Al1 B1 Cu2 S4 (No. 82) by r2SCAN -> formation energy -0.70 eV per atom